reaction MoH2Cp2* → MoH2(Cp)* + (Cp)* on Mo(110) precovered with 11.4 H per nm², surface cell area 1.75 nm²; harmonic transition-state theory on r2SCAN+rVV10//rev-vdW-DF2 (remark: the same calculation in rev-vdW-DF2 missed its lab check on clean surfaces' barriers; may be too fast, as any rise to the separated fragments isn't counted); log10(reaction probability per collision from the gas) at 300 °C, site blocking by the layer ignored: 0.0
P42/nmc-phase ZrO₂ with 1.56% O-site vacancies left uncompensated, in its most stable orientation for a coherent match to the (111) plane of the polar polymorph under 0% biaxial strain, Zr₃₂O₆₃ supercell; r2SCAN+rVV10; density ρ: 6.067 g/cm3; effective polar vibrational mode frequency: 210 1/cm
gaseous TiF4, 10 Pa in 100 Pa of N2; CCSD(T)//PBE0-D3(BJ) (remark: not checked against measurements); log₁₀ of the equilibrium monomer fraction on a formula-unit basis at 100 °C: 0.0; log₁₀ of the equilibrium monomer fraction on a formula-unit basis at 200 °C: 0.0; log₁₀ of the equilibrium monomer fraction on a formula-unit basis at 300 °C: 0.0; log₁₀ of the equilibrium monomer fraction on a formula-unit basis at 400 °C: 0.0
H₂O₂/α-quartz SiO₂(0001) (bare, Si–O–Si-terminated), molecularly adsorbed at 0.70 per nm²; HSE06-D3//r2SCAN+rVV10 (remark: not checked against measurements); adsorption energy, negative when adsorption is favourable: -0.25 eV
bare Ru(0001) surface, reaction [C7H5O]* + HfCp(NMe2)3 → NMe2* + [C7H5O]Hf(C5H5)(NMe2)2* (HfCp(NMe2)3 = (cyclopentadienyl)tris(dimethylamido)hafnium) at a full inhibitor layer of benzaldehyde (bound by benzaldehyde → C7H5O* + ½ H2; 2.5 per nm²), 1.57 nm² supercell; optB88-vdW//r2SCAN+rVV10 (remark: not checked against measurements; a higher saddle may lie on the way; a surface atom is drawn up, over an unknown barrier; from a constrained structure, not a true saddle); ΔETS (vs. separated reactants): 0.79 eV; barrier height measured from the adsorbed state: 1.97 eV
α-GeTe in R3m, Gd on Ge's site; HSE06 hybrid DFT; shortest Gd–Te separation, defect charge +1: 3.06 Å; Gd dopant offset from the lattice site at q = +1: 0.34 Å
gas-phase reaction Zr(vinyl)Cl3 → ZrHCl3 + C2H2; CCSD(T)//PBE0-D3(BJ) (remark: not checked against measurements); reaction enthalpy at 298 K: 191.3 kJ/mol
low-density non-crystalline InGaZnO₄ (mass density 5.53 g/cm³), O atom (bonded to 1 In, 1 Ga and 1 Zn at 1.82 to 2.15 Å), melt-quench model no. 1, without defects; r2SCAN meta-GGA (remark: such values missed their lab check; a learned potential made the glass); ¹⁷O NMR quadrupolar coupling parameter C_Q: 5.11 MHz; quadrupolar asymmetry parameter ηQ: 0.37
clean TiN (100) facet, reaction [C2H5O]* + Ru(EtCp)2 → EtCp* + [C2H5O]Ru(EtCp) (Ru(EtCp)2 = bis(ethylcyclopentadienyl)ruthenium) at a full inhibitor layer of ethanol (bound by EtOH → C2H5O* + ½ H2; 6.7 per nm²), 1.78 nm² supercell; optB88-vdW//r2SCAN+rVV10 (remark: not checked against measurements; from a constrained structure, not a true saddle); ΔETS (vs. separated reactants): 7.95 eV; barrier height measured from the adsorbed state: 8.77 eV
nitrogen substituting for oxygen in amorphous indium gallium zinc oxide (In:Ga:Zn = 2:2:1), at an O site with original bond lengths of 1.86 and 1.92 Å (Ga–O) and 2.17 Å (In–O); HSE06 hybrid DFT (remark: a learned potential made the glass; not checked against measurements, and a related check on crystals missed; a single hole may be bound too weakly; one site in one model); effective correlation energy U: 0.19 eV
Mo5 cluster adsorbed on clean RuAl(110), before reaction with the surface; GGA-PBEsol (remark: the same calculation in r2SCAN+rVV10 missed its lab check); energy of the heaped or upright form less the flat-lying form: 0.43 eV
Fd-3m silicon host with tellurium impurities at 3.12% occupancy of the Si site (1.5×10²¹ cm⁻³), periodic dopants in the neutral charge state, lattice vectors of the r2SCAN-relaxed undoped host, spin-orbit effects omitted; r2SCAN meta-GGA (remark: the same calculation in HSE06 missed its lab check); m*_opt (undoped host, rigid bands, same electron concentration): 0.372 m₀; bare plasma energy for the same number of electrons in the rigid bands of the undoped host: 3.39 eV
fragmentation of gaseous SiCl₃(NSi₂H₆) into SiCl₃ and NSi₂H₆⁻ upon electron capture; CCSD(T)//ωB97X-D3(BJ) (remark: not checked against measurements); Eth (thermochemical, 0 K): 2.03 eV
a-InGaZnO (In:Ga:Zn = 5:1:3), O atom (bonded to 2 In and 1 Ga; 3.67 Å from the defect) at interstitial H (charge +1; as a hydroxyl; nearest metals Zn at 2.4 Å, In at 2.5 Å, In at 2.8 Å, In at 3.0 Å and In at 3.1 Å); r2SCAN meta-GGA (remark: not checked against measurements; a learned potential made the glass; without the cell's charged background, about 0.2 eV higher per unit of positive charge; with the core hole its sign may differ); O 1s binding energy shift without final-state effects, relative to the O average in the defect-free film: -0.14 eV; initial-state O 1s core-level shift (CLS) from the same atom's binding energy in the pristine structure: -0.30 eV
dissociative electron attachment to gas-phase AlBrI₂ yielding I⁻ and AlBrI; PBE0-D3(BJ)//ωB97X-D3(BJ) (remark: not checked against measurements); Eth (thermochemical, 0 K): 0.34 eV
zinc telluride (ZnTe) in F4̄3m, Tiᵢ center; DD-RSH-CAM; shortest Ti–Zn separation, defect charge +2: 2.85 Å; shortest Ti–Zn separation, defect charge +1: 2.79 Å
polar orthorhombic (Pca21) ZrO2 with Nb on 12.5% of the cation sites and compensating vacancies on 3.12% of the cation sites, stress-free, one quasi-random Zr27Nb4O64 cell; HSE06 hybrid DFT (remark: not checked against measurements); unit-cell parameter a: 5.275 Å; b: 5.033 Å; cell parameter c: 5.075 Å
amidinate ligand loss from adsorbed Al(iPr-amd)(CH₃) to give Al(CH₃)* and iPr-amd* on the mixed Al–Ni termination of NiAl(110), iPr-amd: N,N'-diisopropylacetamidinate; r2SCAN+rVV10//rev-vdW-DF2 (remark: the same calculation in rev-vdW-DF2 missed its lab check; DFT didn't follow the whole path); activation barrier relative to the adsorbed reactant: 0.86 eV
gaseous NiCl2(py), py: pyridine; ωB97M-V//PBE0-D3(BJ); triplet → BS singlet spin-state energy ΔE: 51.4 kJ/mol
Si(001)-(2×1), otherwise clean, 1 subsurface P atom under the site, reaction SiH2Cl* → SiH2* + Cl* (decomposition of an adsorbed fragment; the group's Cl moves to a surface Si atom that is three or more bonds from its site, and its Si atom bonds to a surface Si atom that is two bonds from its site) at the two atoms of one dimer (Si-SiH2Cl and Si-Cl), 2.36 nm² surface cell; r2SCAN+rVV10 (remark: not checked against measurements; its electronic state is in doubt); ΔEr to the product at the lowest-energy site found: -1.08 eV
the gas-phase insertion TiBr4 + SiCl2 → Ti(SiBrCl2)Br3; PBE0-D3(BJ)//ωB97X-D3(BJ) (remark: the same calculation in ωB97M-V missed its lab check on activation energies; part of the path wasn't followed, so the barrier may be higher); ΔH‡(298 K) from separated reactants on the singlet surface: 9.6 kJ/mol
Y–Mo pair (neutral atoms, isolated), different orbitals for different spins, lowest state found; scalar-relativistic ωB97M-V (remark: unlike r2SCAN's); net number of unpaired spins at a separation of 0.35 Å: 3
homogeneous gas reaction in which Mo(CO)₅ oxidatively adds SiH₄ to afford MoH(SiH₃)(CO)₅; CCSD(T)//ωB97X-D3(BJ) (remark: the same calculation in ωB97M-V missed its lab check on activation energies; a far lower saddle may exist; its basis overbinds saddles with such heavy atoms, so the barrier is probably too low); 298 K enthalpy of the transition structure for elementary step 2 of 2 on the singlet PES relative to infinitely separated reactants: 22.3 kJ/mol
Si(100)-(2×1) with two H per dimer, one on each dimer atom, reaction Si-H* + EtOH → Si-OEt* + H2 (EtOH = ethanol), 1.18 nm² supercell; ωB97M-V//r2SCAN+rVV10 (remark: r2SCAN+rVV10 missed its lab check on barriers); barrier height measured from the adsorbed state: 1.62 eV; ΔETS (vs. separated reactants): 1.23 eV
gas-phase dissociation InMe(NCO) → In(NCO) + CH3; r2SCAN-D4//ωB97X-D3(BJ) (remark: not checked against measurements); 0 K bond dissociation energy: 0.63 eV
HfO₂ in the monoclinic P21/c structure, cation sublattice 12.5% occupied by Ta and 3.12% vacant to compensate the dopant charge, unstressed, disorder represented by a single Hf₂₇Ta₄O₆₄ quasirandom cell; r2SCAN+rVV10; mean static dielectric constant at fixed strain: 18.0; smallest principal value of εr^S (static): 14.8; intermediate principal value of the clamped static dielectric tensor: 19.0; ε_max^S (static, largest principal value): 20.3
reaction Cu(CH₃C(CH₂)CH₃)* → Cu* + CH₃C(CH₂)CH₃* on Al-terminated θ-CuAl₂(001); harmonic transition-state theory on optB88-vdW//rev-vdW-DF2 (remark: the same calculation in rev-vdW-DF2 missed its lab check on barriers; the saddle has no imaginary mode on a rigid slab; the saddle is mainly another motion than the bond's breaking); log10(k1/s⁻¹), forward step, T = 200 °C: 3.9; log10(k1/s⁻¹), forward step, T = 300 °C: 5.3; log10(k1/s⁻¹), forward step, T = 400 °C: 6.3
free-standing (112) slab of tetragonal (P42/nmc) HfO₂ with 8 cation layers, reference cell for hkl: 3.6 × 3.6 × 5.2 Å, adsorbate loading per face: 4 H₂O per 36 Å²; r2SCAN+rVV10 (remark: not checked against measurements; it may have no barrier to the lower form; only metastable); mean Bader charge of the cations in cation layer 1, counted inward from the surface and averaged over the two faces: 2.67 e; mean Bader charge of the cations in cation layer 2, counted inward from the surface and averaged over the two faces: 2.67 e; mean Bader charge of the cations in cation layer 3, counted inward from the surface and averaged over the two faces: 2.67 e; mean Bader charge of the cations in cation layer 4, counted inward from the surface and averaged over the two faces: 2.67 e
an isolated pair of neutral Be atoms, lowest electronic state found, head-on collision, by centre-of-mass energy; scalar-relativistic r2SCAN (remark: not checked against measurements); distance of closest approach at 1 eV: 1.600 Å; distance of closest approach at 3 eV: 1.401 Å; distance of closest approach at 10 eV: 1.045 Å; distance of closest approach at 30 eV: 0.687 Å; distance of closest approach at 100 eV: 0.4287 Å; distance of closest approach at 300 eV: 0.2622 Å
KHg in P1̄, crystal structure from r²SCAN, cell edges a, b, c in order of increasing length; LAK + Boltzmann transport with a constant relaxation time (remark: the same calculation in r2SCAN missed its lab check on Hall coefficients for a constant mean free path; a component's sign depends on the scattering that is assumed; so anisotropic that a polycrystal's value can lie far from the mean); directionally averaged low-field Hall coefficient R0 at T = 295 K: -9.29 ×10⁻¹⁰ m³/C
disilicon dinitride oxide (Si₂N₂O) in Cmc2₁, C_N–V_O pair, charge 0, spin 1/2, about C1 symmetry, nucleus: Si with 1 O at 1.63 Å, 2 N at 1.72 Å and 1 C at 1.82 Å, 1.82 Å from the atom with the most spin; HSE06 hybrid DFT (remark: the isotropic part lacks core polarization); Fermi-contact hyperfine coupling a for silicon-29: 36.5 MHz; axial component b of the ²⁹Si hyperfine tensor (A∥ = a + 2b): 0.88 MHz
STHs (O-O peroxide defect, q = +2) in a-In-Ga-O (In/Ga = 1/2); HISS (remark: a learned potential made the glass; not checked against measurements, and a related check on crystals missed); standard deviation among valence-band-edge sites of the +2/0 charge-state transition level: 0.20 eV; inter-site SD of the +2/0 charge transition level (CTL) with respect to E_VBM, for sites at the top of the VB: 0.14 eV